compound & space group & functional & remark & result \\
\hline
Li$_{2}$HoSbS$_{4}$ & P2/m & HSE06 & 4f levels left out & calculated energy band gap 2.0 eV \\
CaIn$_{2}$ & P6$_{3}$/mmc & r2SCAN & - & bulk resistivity times mean free path along the axis where the product is largest 135 ×10⁻¹⁶ Ω m² \\
C$_{7}$H$_{8}$ClN$_{3}$O$_{4}$S$_{2}$ & P2$_{1}$ & r²SCAN+rVV10 & - & carbon 2p occupation number per atom 2.7; carbon 2p band centre (filled states only, valence band top at zero) -5.54 eV; hydrogen 1s occupation number per atom 0.6; hydrogen 1s band centre (filled states only, valence band top at zero) -6.97 eV; oxygen 2p occupation number per atom 4.8; oxygen 2p band centre (filled states only, valence band top at zero) -3.94 eV \\
RuO2 & P21/c & r2SCAN & - & closest Ru–O contact distance 1.95 Å \\
Ca$_{2}$PtRuO$_{6}$ & C2/m & r2SCAN & - & formation enthalpy -1.9 eV/atom \\
Zn$_{3}$MnO$_{4}$ & I$\bar{4}$2m & r²SCAN+U & - & valence-band hole effective mass within the ab plane 1.8 m₀; hole effective mass along the c axis 3.2 m₀ \\
Sr2Pt3Zn6 & P-62m & r2SCAN & - & R at λ = 450 nm 60 %; R at λ = 550 nm 63 %; R at λ = 633 nm 67 %; R at λ = 650 nm 68 % \\
colquiriite-type LiCaNiF$_{6}$ & - & r²SCAN+U & - & size of the Ca NMR quadrupolar coupling C$_{Q}$ 1.09 MHz; highest-frequency Ca NQR line 0.235 MHz; principal component of the electric field gradient at the nickel site 16.5 ×10²¹ V/m²; electric field gradient asymmetry η at the nickel nucleus 0.00; size of the Ni NMR quadrupolar coupling C$_{Q}$ 64.8 MHz; highest-frequency Ni NQR line 32.4 MHz \\
ZrRuIrIn & F$\bar{4}$3m & r2SCAN & - & formation enthalpy -0.7 eV/atom \\
Fr$_{2}$GeP$_{2}$ & Ibam & r²SCAN+rVV10 & - & energy above the ground-state hull 0.0 meV/atom; volumetric mass density 5.50 g/cm^3; formation energy with SOC -0.483 eV/atom \\
ReIr$_{2}$ & Cmcm & r2SCAN & - & optical absorption per unit volume of a small spherical particle in water between 400 and 700 nm 7.0 μm²/μm³; optical absorption per unit volume of a small spherical particle in water between 700 and 1350 nm 3.0 μm²/μm³ \\
NaIn$_{5}$S$_{8}$ & F$\bar{4}$3m & r2SCAN & - & principal component of the electric field gradient at the sodium site 0.00 ×10²¹ V/m² \\